When the reaction Si2Cl6* → 2 SiCl3* on Sc/Si-terminated ScSi(010) (axes c < a < b) is calculated with r2SCAN+rVV10//rev-vdW-DF2 (remark: not checked against measurements), the reaction energy (each species adsorbed separately) is -0.78 eV.